Computed values

According to r2SCAN+rVV10 + harmonic transition-state theory on rescaled r2SCAN geometries and vibrations, Cᵢ migration in cubic trinickel aluminide (Ni₃Al) (Pm3̄m, cubic) (CH₄ and H₂ partial pressures of 1 bar each, dilute-solution approximation, compound formation neglected) (remark: not checked against measurements; run without spin, though r2SCAN would give the crystal moments; beyond the dilute limit, so only a formal value) has a log₁₀ of the permeability Φ (atoms m⁻¹ s⁻¹) at 100 °C of -16.9, a log₁₀ of the permeability Φ (atoms m⁻¹ s⁻¹) at 400 °C of 3.2 and a log₁₀ of the permeability Φ (atoms m⁻¹ s⁻¹) at 800 °C of 12.7. At the RPBE + harmonic transition-state theory on rescaled r2SCAN geometries and vibrations level, P migration by the interstitial mechanism in Rh (Fm-3m) (under 1 bar each of PH3 and H2, as if the solution stayed dilute and no compound formed) (remark: not checked against measurements; the small cell strains the saddle, raising its energy) shows a log₁₀ of the permeability Φ (atoms m⁻¹ s⁻¹) at 100 °C of -12.2, a log₁₀ of the permeability Φ (atoms m⁻¹ s⁻¹) at 400 °C of 3.5 and a log₁₀ of the permeability Φ (atoms m⁻¹ s⁻¹) at 800 °C of 10.9. At the r2SCAN+rVV10 + harmonic transition-state theory on rescaled r2SCAN geometries and vibrations level, N migration by the interstitial mechanism in RuAl (Pm-3m) (under 1 bar each of NH3 and H2, as if the solution stayed dilute and no compound formed) (remark: not checked against measurements) shows a log₁₀ of the permeability Φ (atoms m⁻¹ s⁻¹) at 100 °C of -17.5, a log₁₀ of the permeability Φ (atoms m⁻¹ s⁻¹) at 400 °C of 0.9 and a log₁₀ of the permeability Φ (atoms m⁻¹ s⁻¹) at 800 °C of 9.7.